Calculated properties

## amorphous InGaZnO₄ with a low mass density of 5.53 g cm⁻³, O atom (bonded to 2 In, 1 Ga and 1 Zn; 3.50 Å from the defect) at an O vacancy (charge 0; the missing O was bonded to 2 In and 1 Ga; nearest metals In at 1.5 Å, In at 2.0 Å, Ga at 2.9 Å, Ga at 3.2 Å and In at 3.2 Å)
r2SCAN results
remark: such values missed their lab check; a learned potential made the glass; the sign means little, as η is near 1
oxygen-17 quadrupolar coupling C_Q: -2.92 MHz
electric-field-gradient (EFG) asymmetry η: 1

## cubic Laves phase CaPd₂, crystal structure from r2SCAN
LAK + Boltzmann transport with a constant relaxation time results
remark: the same calculation in r2SCAN missed its lab check on Hall coefficients for a constant mean free path
ordinary RH (295 K, B → 0): -1.06 ×10⁻¹⁰ m³/C